Computed values

The band of the antisymmetric N-C stretch of CH3 bonded to N (mixed with the skeletal bend at Si bonded to C, two N and O; the higher in wavenumber of 2 such; one mode per cell) at the reacting site after the step O-H* + SiMe2(NMe2)2 → O-SiMe(NMe2)2* + CH4 on OH-terminated α-cristobalite SiO$_2$(101) with 4.9 single Si-OH groups per nm² (1.6 nm² cell) was studied in DFT-PBEsol (remark: not checked against measurements; the product may have lower forms; rough, from few k-points), where its infrared intensity (per cell, summed over both in-plane directions) equals 41 km/mol.
Within r2SCAN+rVV10, the band of the bend of CH bonded to C and Si (the highest in wavenumber of 3 such; one mode per cell) at the reacting site after the step C2H2(g) → C2H2* (at the two atoms of one dimer (bare Si and bare Si)) on H/Si(001)-(2×1) (fully covered apart from the reacting sites) (2.4 nm² cell) (remark: not checked against measurements; this method's intensities are noisy on Si and Ge, and weak ones by twofold or more; the product may have lower forms) is found to have an infrared intensity (per cell, field normal to the surface) of 0.2 km/mol.
Within r2SCAN+rVV10, the band of the antisymmetric N-H stretch of weakly hydrogen-bonded NH2 bonded to Ga (the higher in wavenumber of 2 such; 3 modes per cell) on GaN(0001), with NH2 on three in four of the top Ga atoms and NH3 on the rest (1.0 nm² cell) (remark: not checked against measurements; the slab has an unscreened polarization field) is found to have an infrared intensity (per cell, field normal to the surface) of 0.3 km/mol.
The band of the O-H stretch of OH bonded to two Al (the higher in wavenumber of 2 such; 3 modes per cell) at the reacting site before the step O-H* + SiMe2(NMe2)2 → O-SiMe2(NMe2)* + HNMe2 on α-Al$_2$O$_3$(0001) (hydroxylated, bridging OH: 15.3 nm⁻²) (1.4 nm² cell) was studied in r2SCAN+rVV10 (remark: not checked against measurements), where its infrared intensity (per cell, field normal to the surface) equals 37 km/mol.